First-principles data

Compound; Space group; System; Method; Remark; Activation barrier for 3D migration neglecting zero-point vibrational energy [eV]; Migration energy Em for three-dimensional diffusion including r2SCAN ZPE [eV]
NbAl3; I4/mmm; diffusion of interstitial helium; RPBE on rescaled r2SCAN geometries; "not checked against measurements; one hop wasn't confirmed by a DFT saddle, so a barrier may be higher"; 1.23; 1.22
IrO2; P42/mnm; diffusion of interstitial phosphorus; RPBE on rescaled r2SCAN geometries; "not checked against measurements; reaching this path from the most stable site may cost more"; 2.79; 2.75